[HSE06 on r2SCAN geometries] low-density non-crystalline InGaZnO₄ (mass density 5.24 g/cm³), Ga atom (bonded to 5 O; 3.88 Å from the defect) at an O vacancy holding one H (charge -1; as H on metal; the missing O was bonded to 1 In, 1 Ga and 1 Zn; nearest metals Zn at 1.6 Å, Ga at 2.1 Å, In at 2.7 Å, In at 3.6 Å and In at 3.7 Å) (remark: such values missed their lab check; a learned potential made the glass; metals trap two of the electrons, and in HSE06 such forms are almost never as stable as charge +1; includes a lasting rearrangement of the glass): ⁷¹Ga QCC (C_Q) = -9.3 MHz
[ωB97X-D3(BJ)] ligand-transfer intermediate in the gas-phase reaction ZrCl₄ + AlI₃ → ZrCl₃I + AlClI₂, singlet, with both the old and the new bonds: Al–Cl distance (bond formed in the reaction) = 2.22 Å, Al-Cl Mayer bond order (bond formed by the reaction) = 0.75